DFT results

At the ωB97M-V/SMD//B3LYP-D4 level, Ga silicate Ga-O scission by HF with H₃O⁺ (aqueous, cluster model Ga(OH)₂(H₂O)-OSi(OH)₃) (pathway with the new ligand coordinating to the metal first, 3 additional explicit waters, preformed etchant complex at 1 mol/L) (remark: this method missed its lab check; includes the metal's uptake of water; the metal may hold too few waters; forms with a further bridge, which can be much lower, were left out) shows a free energy of the product complex with respect to the isolated reactants at 25 °C of -33.5 kJ mol⁻¹. At the r2SCAN-D4//ωB97X-D3(BJ) level, the gas-phase dissociative electron attachment e⁻ + SH(OMe) → SH⁻ + OCH3 (remark: not checked against measurements) shows a thermodynamic energy threshold E_thr at 0 K of 0.09 eV. At the r²SCAN level, a Ga atom (bonded to 5 O; 2.98 Å from the defect) at an O vacancy (charge +2; the missing O was bonded to 1 In and 2 Ga; nearest metals Ga at 2.1 Å, In at 2.2 Å, Ga at 2.4 Å, Zn at 3.0 Å and Ga at 3.0 Å) in amorphous InGaZnO4 (cooled at 270 K/ps) (remark: not checked against measurements; a learned potential made the glass; includes a lasting rearrangement of the glass; without the cell's charged background, about 0.2 eV higher per unit of positive charge; with the core hole its sign may differ) shows an initial-state chemical shift of the Ga 1s binding energy from its mean in the defect-free film of -0.14 eV and a Ga 1s binding energy shift in the initial-state approximation, relative to the same atom without the defect of -0.03 eV. According to binary-encounter-Bethe (BEB) theory on Hartree-Fock orbitals with an ωB97M-V threshold, gaseous WCl(NH2) (name: amidochlorotungsten) (remark: not checked against measurements; Hartree-Fock's electronic state may differ from DFT's; a ground state's spin is unsure) has a Maxwellian-averaged ionization rate coefficient at an electron temperature of 2 eV of 5.6e-16 m³/s, a Maxwellian-averaged ionization rate coefficient at an electron temperature of 3 eV of 3.6e-15 m³/s, a Maxwellian-averaged ionization rate coefficient at an electron temperature of 5 eV of 2e-14 m³/s and a Maxwellian-averaged ionization rate coefficient at an electron temperature of 10 eV of 9e-14 m³/s. According to transition-state theory on rev-vdW-DF2//r2SCAN+rVV10, the etch step (*Ge)(*GeH)(*Si)Si(OH) + H2O(g) → (*GeH)(*Si)Si(OH)2 + *GeH (H2O breaking the Si-Ge back bond) on (2×1) Si₀.₅Ge₀.₅(100) with one hydrogen atom chemisorbed on each atom of the surface dimers (attack on the 2.40 Å bond of Si, initial distances to O, Si, Ge and Ge of 1.66, 2.36, 2.40 and 2.47 Å respectively, 1.22 nm² slab cell) (remark: r2SCAN+rVV10 missed its lab check on barriers; one random arrangement of the alloy) has a log10 of the reaction rate per free site in s⁻¹ from the gas phase at 1 Torr and 25 °C of -14.3, a log10 of the reaction rate per free site in s⁻¹ from the gas phase at 1 Torr and 250 °C of -7.5, a log10 of the reaction rate per free site in s⁻¹ from the gas phase at 1 Torr and 600 °C of -3.8, a log10(k/s⁻¹) for barrier crossing from the adsorbed state at 25 °C of -11.9, a log10(k/s⁻¹) for barrier crossing from the adsorbed state at 250 °C of -2.1 and a log10(k/s⁻¹) for barrier crossing from the adsorbed state at 600 °C of 3.1. At the PBE0-D3(BJ)/SMD//B3LYP-D4 level, the aqueous cleavage of the Si-O bond of Si(OSiH3)3-OSiH3 (a cluster model of SiO2) by HF with H3O⁺ (3 further explicit waters, etchant at 1 mol/L, its parts already together, associative path) (remark: this method missed its lab check) shows a ΔG(separated reactants → reactant complex) at 25 °C of 36.3 kJ mol⁻¹, a free energy of activation from the separated reactants to the first transition state at 25 °C (Si–F bond formation with 2 hydrogen transfers) of 82.4 kJ mol⁻¹, a ΔG for forming the first intermediate, an adduct, from the separate reactants at 25 °C of 77.0 kJ mol⁻¹, a ΔG(IM2) relative to isolated reactants (adduct, T = 25 °C) of 65.9 kJ mol⁻¹ and a free energy of the product complex with respect to the isolated reactants at 25 °C of 31.1 kJ mol⁻¹. According to dielectric-dependent range-separated hybrid r2SCAN, nitrogen atom replacing selenium in a free-standing InSe monolayer (remark: such values missed their lab check) has an E(+1/0) - E_VBM of 0.47 eV, an E_CBM - E(+1/0) of 2.70 eV, a CTL (+1/0) w.r.t. vacuum of -6.47 eV, an E(0/-1) - E_VBM of 1.84 eV, an E_CBM - E(0/-1) of 1.34 eV and a CTL (0/-1) w.r.t. vacuum of -5.11 eV. According to B2GP-PLYP-D3(BJ)//ωB97X-D3(BJ), the La(NH₂)₂⁺ + NH₂⁻ channel in the electron-impact ion-pair dissociation of gas-phase La(NH₂)₃ (remark: not checked against measurements) has a thermodynamic energy threshold E_thr at 0 K of 8.22 eV. At the HSE06 on r2SCAN+rVV10 geometries level, Zr-doped polar orthorhombic HfO₂ (Pca2₁) with Zr on 75% of cation sites (zero stress, single Zr₂₄Hf₈O₆₄ SQS, homogeneous polarization switching via Pbcm, O ions crossing the cation planes) (remark: not checked against measurements) shows a ΔEsw (switching barrier) of 172.5 meV per formula unit. At the rev-vdW-DF2 level, C₂H₅ overlayer on θ-CuAl₂(001) with Al termination (slab area 1.46 × 10⁻¹⁴ cm² per cell) (remark: the surface itself rearranges) shows a φ (coverage 6.2 nm⁻²) of 4.26 eV, a Bader net charge per adsorbed species (mean) at 6.2/nm² of -0.68 e, a φ (coverage 8.2 nm⁻²) of 4.22 eV, a Bader net charge per adsorbed species (mean) at 8.2/nm² of -0.68 e, a φ (coverage 8.9 nm⁻²) of 4.14 eV and a Bader net charge per adsorbed species (mean) at 8.9/nm² of -0.68 e. According to transition-state theory on r2SCAN+rVV10, bis(ethylbenzene)molybdenum adsorbed on a full inhibitor layer of acetylacetone (enol) (bound by Hacac + OH* → C5H7O2* + H2O; 3.6 per nm²) on amorphous Al2O3 with 7.2 OH per nm² (1.11 nm² cell, gas at 10 Pa) (remark: not checked against measurements; crowded by its periodic images; one patch of a glass that a learned potential made; the slab has a lower form; with estimated vibrations) has a log10(equilibrium coverage) of the molecularly adsorbed species at 250 °C, as a fraction of sites and with reactions neglected of -7.5. According to transition-state theory on rev-vdW-DF2//r2SCAN+rVV10, the reaction Ru(EtCp)(dmpd) → Ru(EtCp)* + dmpd* (Ru(EtCp)(dmpd) = (2,4-dimethylpentadienyl)(ethylcyclopentadienyl)ruthenium) at a full inhibitor layer of acetic acid (bound by AcOH → C2H3O2* + ½ H2; 5.6 per nm²), less one molecule per cell, on clean TiN(100) (1.78 nm² slab cell, gas phase at 10 Pa) (remark: not checked against measurements; a product has no bond to the surface, and might desorb; from a constrained structure, not a true saddle; with estimated vibrations) has a log10 of the backward rate constant (s⁻¹) at 250 °C of -3.7.